compound & case & theory & remark & defect level (0/-1) above E_V of silicon [eV] \\
\hline
Si4O5N2 on (001) silicon & Si dangling bond (backed by three Si, a centre of the Pb family) near the interface, in the silicon, 0.9 Å away from interface 1 & TASK & one site in one model; the same calculation in HSE06 failed its lab check & 0.94 \\